MoTa$_{3}$ (space group Immm, no. 71), external pressure of 8 GPa; rSCAN; density of states within about 0.2 eV of the Fermi energy: 0.865 states/eV per atom; ⟨v$_{F}$⟩: 5.023 10⁵ m/s
MgO$_{4}$Y$_{2}$ (space group Cmcm, no. 63); r2SCAN; cell volume per atom: 13.2 A^3/atom
ORb (space group Cmce, no. 64); r2SCAN+D3(BJ)-ATM; highest phonon frequency at q = 0 for the cell used in the calculation: 834.6 1/cm
ordered ZnSe$_{0.2}$Te$_{0.8}$ (space group R3m, no. 160); PET-OMat-S (machine-learned potential); cell volume per atom: 28.4 A^3/atom
Br$_{2}$Cl$_{2}$CsLi$_{2}$Rb (space group Amm2, no. 38); PET-OMat-S (machine-learned potential); formation energy: -1.90 eV atom⁻¹
Al$_{2}$B$_{4}$PSb$_{5}$ (space group P3m1, no. 156); r2SCAN+SOC; density of states within about 0.4 eV of the Fermi energy: 0.114 states/eV per atom
Al$_{2}$O$_{6}$Sr$_{3}$ (space group I4/mmm, no. 139); MACE-MPA-0 (machine-learned potential) (remark: without LO-TO splitting); maximum zone-center phonon frequency (no LO-TO splitting): 706 1/cm
NZnZr$_{2}$ (space group R$\bar{3}$m, no. 166); HSE06; formation energy: -1.05 eV atom⁻¹